Pt2AuZn (R-3m)
functional: r²SCAN
bare intraband plasma frequency ħω_p: 7.13 eV
lowest bare plasma energy over all polarisations: 6.09 eV
first (lowest) plasmon energy: 22.30 eV
quasi-static Q_LSPR (−ε_1/ε_2) at 633 nm: 0.76
solar-weighted absorptance of an optically thick sample: 31 %
daylight transmittance of a 10 nm film: 32 %

orthorhombic MgRuAs (No. 62)
functional: r²SCAN
bare intraband plasma frequency ħω_p: 3.41 eV
lowest bare plasma energy over all polarisations: 2.76 eV
first (lowest) plasmon energy: 19.36 eV
solar-weighted absorptance of an optically thick sample: 51 %
daylight transmittance of a 10 nm film: 28 %
hyperbolic bandwidth: 0.00 eV

orthorhombic ZrNb2C3 (No. 71)
functional: r²SCAN
bare intraband plasma frequency ħω_p: 6.11 eV
lowest bare plasma energy over all polarisations: 5.52 eV
first (lowest) plasmon energy: 17.35 eV
solar-weighted absorptance of an optically thick sample: 45 %
daylight transmittance of a 10 nm film: 50 %
hyperbolic bandwidth: 0.00 eV

tetragonal Ca2CuAg (No. 123)
functional: r²SCAN
bare intraband plasma frequency ħω_p: 6.24 eV
lowest bare plasma energy over all polarisations: 6.16 eV
first (lowest) plasmon energy: 10.46 eV
quasi-static Q_LSPR (−ε_1/ε_2) at 633 nm: 0.88
solar-weighted absorptance of an optically thick sample: 31 %
daylight transmittance of a 10 nm film: 50 %

cubic AlTi7N8 (No. 225)
functional: r²SCAN
bare intraband plasma frequency ħω_p: 5.68 eV
first (lowest) plasmon energy: 2.62 eV
width of the transparency window above the plasmon: 0.00 eV
quasi-static Q_LSPR (−ε_1/ε_2) at 633 nm: 2.5
solar-weighted absorptance of an optically thick sample: 29 %
daylight transmittance of a 10 nm film: 72 %

HfNiGa4 (Cmcm)
functional: r²SCAN
bare intraband plasma frequency ħω_p: 3.80 eV
lowest bare plasma energy over all polarisations: 3.35 eV
first (lowest) plasmon energy: 15.10 eV
solar-weighted absorptance of an optically thick sample: 38 %
daylight transmittance of a 10 nm film: 13 %
hyperbolic bandwidth: 0.00 eV

orthorhombic TaW (No. 74)
functional: r²SCAN
bare intraband plasma frequency ħω_p: 6.64 eV
lowest bare plasma energy over all polarisations: 5.73 eV
quasi-static Q_LSPR (−ε_1/ε_2) at 633 nm: 0.06
solar-weighted absorptance of an optically thick sample: 37 %
daylight transmittance of a 10 nm film: 22 %
average imaginary part of the interband relative permittivity (800–2500 nm): 33

tetragonal RhCu2Au (No. 123)
functional: r²SCAN
bare intraband plasma frequency ħω_p: 4.35 eV
quasi-static Q_LSPR (−ε_1/ε_2) at 633 nm: 0.39
solar-weighted absorptance of an optically thick sample: 34 %
daylight transmittance of a 10 nm film: 20 %
hyperbolic bandwidth: 0.00 eV
average imaginary part of the interband relative permittivity (800–2500 nm): 45

orthorhombic Zr2RhAs (No. 38)
functional: r²SCAN
bare intraband plasma frequency ħω_p: 3.14 eV
lowest bare plasma energy over all polarisations: 2.29 eV
first (lowest) plasmon energy: 17.07 eV
solar-weighted absorptance of an optically thick sample: 45 %
daylight transmittance of a 10 nm film: 19 %
hyperbolic bandwidth: 0.00 eV

tetragonal YV2Si2 (No. 139)
functional: r²SCAN
bare intraband plasma frequency ħω_p: 3.02 eV
lowest bare plasma energy over all polarisations: 1.41 eV
first (lowest) plasmon energy: 17.68 eV
solar-weighted absorptance of an optically thick sample: 47 %
daylight transmittance of a 10 nm film: 23 %
hyperbolic bandwidth: 0.01 eV

cubic ScZrCoCu (No. 216)
functional: r²SCAN
bare intraband plasma frequency ħω_p: 4.48 eV
first (lowest) plasmon energy: 13.94 eV
quasi-static Q_LSPR (−ε_1/ε_2) at 633 nm: 0.23
solar-weighted absorptance of an optically thick sample: 44 %
daylight transmittance of a 10 nm film: 36 %
average imaginary part of the interband relative permittivity (800–2500 nm): 26

orthorhombic HfZrAs2S2 (No. 44)
functional: r²SCAN
bare intraband plasma frequency ħω_p: 1.84 eV
lowest bare plasma energy over all polarisations: 0.87 eV
first (lowest) plasmon energy: 20.28 eV
solar-weighted absorptance of an optically thick sample: 57 %
daylight transmittance of a 10 nm film: 29 %
hyperbolic bandwidth: 0.21 eV